PBE predicts that LiAuO2 [Pmna] has a calculated density of 7.94 g/cm^3, an energy above the convex hull of competing phases of -73 meV/atom and a cohesive energy of 3.64 eV atom⁻¹. r2SCAN predicts that monoclinic Rb2SF6 [C2/m] has a calculated density of 3.08 g/cm^3 and a cohesive energy of 3.36 eV atom⁻¹. Experimentally, ZrOS (phase not stated) has a density of 4.87 g/cm³. r2SCAN gives tetragonal ZrOS [P4/nmm] a calculated density of 5.60 g/cm^3. In the lab, Fe3P (I-4) shows a density of 7.11 g/cm³ (Fe3P type). PBE gives Fe3P [I-4] a calculated density of 7.37 g/cm^3, an energy above the convex hull of competing phases of -3 meV/atom, a cohesive energy of 4.92 eV atom⁻¹ and a DOS at the Fermi level of 0.80 per eV per atom. r2SCAN predicts that monoclinic LiAgSnF6 [Pc] has a calculated density of 4.74 g/cm^3 and a cohesive energy of 3.95 eV atom⁻¹. PBE predicts that cubic Tl2HfI6 [Fm-3m] has a calculated density of 5.78 g/cm^3, an energy above the convex hull of competing phases of 30 meV/atom and a cohesive energy of 2.81 eV atom⁻¹. r2SCAN gives orthorhombic ZrIrGa2 [Cmcm] a calculated density of 10.58 g/cm^3, a cohesive energy of 5.39 eV atom⁻¹ and a DOS at the Fermi level of 0.38 per eV per atom. Measurements on FeO(OH) (goethite, Pnma) find a density of 4.37 g/cm³ (from specific gravity). r2SCAN gives FeO(OH) [Fdd2] a calculated density of 4.51 g/cm^3, an energy above the convex hull of competing phases of 25 meV/atom and a cohesive energy of 4.59 eV atom⁻¹. r2SCAN gives monoclinic Ce2NiGe6 [C2/m] a calculated density of 7.12 g/cm^3, an energy above the convex hull of competing phases of 6 meV/atom, a cohesive energy of 4.56 eV atom⁻¹ and a DOS at the Fermi level of 0.37 per eV per atom. r2SCAN+U gives orthorhombic BeMnSiO4 [I212121] a calculated density of 3.82 g/cm^3. r2SCAN+rVV10 predicts that triclinic InReO4F2 [P-1] has a calculated density of 5.57 g/cm^3, an energy above the convex hull of competing phases of 33 meV/atom and a cohesive energy of 5.03 eV atom⁻¹. PBE gives orthorhombic Rb2Hg3Te4 [Ibam] a calculated density of 6.04 g/cm^3, an energy above the convex hull of competing phases of 12 meV/atom and a cohesive energy of 1.80 eV atom⁻¹. r2SCAN gives NiMn2Cr2Se6 [P-31c] a calculated density of 5.74 g/cm^3, an energy above the convex hull of competing phases of 36 meV/atom and a cohesive energy of 3.79 eV atom⁻¹. r2SCAN gives cubic Fe4Co3Ga [Im-3m] a calculated density of 8.22 g/cm^3, an energy above the convex hull of competing phases of 89 meV/atom, a cohesive energy of 4.58 eV atom⁻¹ and a DOS at the Fermi level of 0.65 per eV per atom. r2SCAN gives trigonal Cs2RbScAs2O6 [P-3m1] a calculated density of 4.72 g/cm^3, an energy above the convex hull of competing phases of 67 meV/atom and a cohesive energy of 4.49 eV atom⁻¹. r2SCAN gives tetragonal LaIrBeH [P4/nmm] a calculated density of 9.07 g/cm^3, a cohesive energy of 4.87 eV atom⁻¹ and a DOS at the Fermi level of 0.30 per eV per atom. r2SCAN+rVV10 gives BaLa2O4 [Cc] a calculated density of 6.58 g/cm^3, an energy above the convex hull of competing phases of 68 meV/atom and a cohesive energy of 6.58 eV atom⁻¹. r2SCAN+rVV10 gives cubic IrTeI [F-43m] a calculated density of 8.42 g/cm^3, an energy above the convex hull of competing phases of 37 meV/atom and a cohesive energy of 4.07 eV atom⁻¹. r2SCAN gives tetragonal CoMn4O4(PO4) [I-4m2] a calculated density of 4.79 g/cm^3, a cohesive energy of 5.01 eV atom⁻¹ and a DOS at the Fermi level of 0.12 per eV per atom. PBE gives V6Pd [Cmmm] a calculated density of 6.92 g/cm^3, an energy above the convex hull of competing phases of 135 meV/atom, a cohesive energy of 5.09 eV atom⁻¹ and a DOS at the Fermi level of 1.61 per eV per atom. r2SCAN+U gives SrPbMn2O6 [Imma] a calculated density of 6.71 g/cm^3, an energy above the convex hull of competing phases of 239 meV/atom and a DOS at the Fermi level of 0.26 per eV per atom. r2SCAN+rVV10 gives tetragonal LaSbAs [P4/nmm] a calculated density of 6.78 g/cm^3, a cohesive energy of 4.41 eV atom⁻¹ and a DOS at the Fermi level of 0.88 per eV per atom. PBE gives monoclinic CaNiCr2O6 [C2/c] a calculated density of 4.11 g/cm^3, an energy above the convex hull of competing phases of 122 meV/atom and a cohesive energy of 5.26 eV atom⁻¹. r2SCAN+U gives cubic CsNi2F6 [Fd-3m] a calculated density of 4.62 g/cm^3 and a DOS at the Fermi level of 0.159 per eV per atom. r2SCAN gives monoclinic LiMn3O6 [Cm] a calculated density of 4.68 g/cm^3, an energy above the convex hull of competing phases of 7 meV/atom and a cohesive energy of 4.93 eV atom⁻¹. r2SCAN predicts that rhombohedral TlTaF6 [R-3] has a calculated density of 6.37 g/cm^3 and a cohesive energy of 5.12 eV atom⁻¹. PBE gives Heusler Fe2TiGe a calculated density of 7.97 g/cm^3, an energy above the convex hull of competing phases of -69 meV/atom and a cohesive energy of 5.19 eV atom⁻¹. r2SCAN predicts that Na2Pd3O7 [C2/m] has a calculated density of 5.24 g/cm^3 and a cohesive energy of 3.67 eV atom⁻¹. r2SCAN+rVV10 predicts that monoclinic LaThPN4 [Pm] has a calculated density of 7.62 g/cm^3 and a cohesive energy of 6.31 eV atom⁻¹. r2SCAN gives trigonal SrCaAu2Si2 [P-3m1] a calculated density of 6.89 g/cm^3, a cohesive energy of 4.05 eV atom⁻¹ and a DOS at the Fermi level of 0.442 per eV per atom. r2SCAN gives orthorhombic KYMn2O6 [Cmmm] a calculated density of 5.26 g/cm^3, an energy above the convex hull of competing phases of 62 meV/atom and a cohesive energy of 5.31 eV atom⁻¹. r2SCAN gives monoclinic KPt2InS6 [C2/m] a calculated density of 4.70 g/cm^3, an energy above the convex hull of competing phases of -1 meV/atom and a cohesive energy of 3.97 eV atom⁻¹.